Computed values

Calculations on the (11-20) surface of MgCdZn2S4 (R3m) (9.8 Å film) with vdW-DF-cx (remark: doubtful: it includes the strain energy of another functional's geometry) yield a surface energy of 0.65 J/m2.

With SevenNet-l3i5 (machine-learned potential), we obtain for a neutral Pt vacancy in HfPtSe4 (P-3m1) (24-atom cell, chemical potentials of the pure elements) (remark: doubtful: it includes the strain energy of another functional's geometry) a defect formation energy of 2.23 eV.

Calculations on fluorite-type platinum dialuminide with PBE yield a density of states within about 0.2 eV of the Fermi level of 0.398 states/eV per atom and a mean Fermi velocity of 9.858 10⁵ m/s.

Calculations on a (110)-oriented film of silicon(IV) oxide (thickness of about 11 Å, with substitution of the outermost O by S) with PBEsol yield an electron affinity of 4.08 eV.